DFT results

| Compound | Space group | Method | Wavelength at the reflectance minimum [nm] | Reflectivity at the dip [%] |
|---|---|---|---|---|
| AsIrLaO | P4/nmm | r²SCAN | 400 | 29 |
| Ni2Pd | Fd-3m | r²SCAN | 620 | 60 |
| MnNi2PdN | P4/mmm | r²SCAN | 470 | 42 |
| Al5CoCr | P4/mmm | r²SCAN | 550 | 46 |
| GaSc6Sn2 | P-62m | r²SCAN | 410 | 42 |
| GeNSr3 | Pm-3m | r2SCAN+rVV10 | 680 | 10 |
| B6C3Nb7 | Cmmm | r²SCAN | 740 | 54 |
| HfIn2Ni4Zr | P-6m2 | r²SCAN | 620 | 38 |
| RhRu2Zr3 | P4/mmm | r²SCAN | 530 | 44 |
| CuHfTiZn | F-43m | r²SCAN | 500 | 40 |
| AuTi3S6 | R-3 | r²SCAN | 460 | 30 |
| Au4Ba2Ge3Pd | P-4m2 | r²SCAN | 690 | 44 |
| ordered Sr4.5Ca0.5Si3 | I4/m | r²SCAN | 700 | 37 |
| NiYZn2 | Cmcm | r²SCAN | 620 | 51 |
| ZrPtAuIn | F-43m | r²SCAN | 410 | 41 |
| ordered Ag2Ga2.5Al0.5 | P2/m | r²SCAN | 400 | 75 |
| Al2Pd4Sc3 | P-3m1 | r²SCAN | 420 | 38 |
| Ca3MgZn8 | R3m | r²SCAN | 550 | 72 |
| Al2Cu2IrNiTi2 | P-4m2 | r²SCAN | 420 | 43 |
| PdSnSr2 | Amm2 | r²SCAN | 500 | 45 |
| GeSeU | I4/mmm | r²SCAN | 480 | 32 |
| Ca2RuPtSn4 | Amm2 | r²SCAN | 670 | 45 |
| AsSeTb | Pnma | r²SCAN | 420 | 32 |
| ordered Ta0.9375Nb0.0625 | Cmmm | r²SCAN | 560 | 34 |
| AlSiTm | Cmcm | r²SCAN | 540 | 52 |
| Pd3RhTe6 | R3 | r²SCAN | 650 | 56 |
| AlFeIrV | F-43m | r²SCAN | 520 | 52 |
| C2N3OTi6 | C2/m | r²SCAN | 460 | 21 |
| Rh2V3 | I4/mmm | r²SCAN | 410 | 60 |
| Au3CaY | Cmcm | r²SCAN | 400 | 32 |
| Fe7Mn | Im-3m | r²SCAN | 440 | 46 |
| HfSe4Sn | C2/m | r2SCAN+rVV10 | 450 | 26 |